Computed values

bare W(110) slab, reaction C4H9S* + NH3 → BuSH + NH2* at a full inhibitor layer of butanethiol (bound by BuSH → C4H9S* + ½ H2; 6.1 per nm²), 1.48 nm² surface unit cell by r2SCAN+rVV10 → q_Bader of the reacting S atom at the transition state -0.40 e, q_Bader of the reacting N atom at the transition state -1.26 e, q_Bader of the reacting H atom at the transition state 0.31 e
bare Cu(111) slab, reaction [C4H3S]* + Ru(tmm)(CO)3 → [C4H3S]Ru(tmm)(CO)2* + CO (Ru(tmm)(CO)3 = tricarbonyl(trimethylenemethane)ruthenium) at a full inhibitor layer of thiophene (bound by thiophene → C4H3S* + ½ H2; 4.7 per nm²), less one molecule per cell,, 1.48 nm² surface unit cell by r2SCAN+rVV10 (remark: an unconfirmed saddle) → q_Bader of the reacting S atom at the transition state 0.15 e, q_Bader of the reacting Ru atom at the transition state 0.83 e, q_Bader of the reacting C atom at the transition state 1.12 e